First-principles data

At the r2SCAN meta-GGA level, Cu2Ag4GaSn (space group Amm2) (remark: doubtful: the cell and its end members may not have kept one structure) shows a ΔE_mix vs. P-6m2 Cu6GaSn and P-6m2 Ag6GaSn of 64.83 meV atom⁻¹.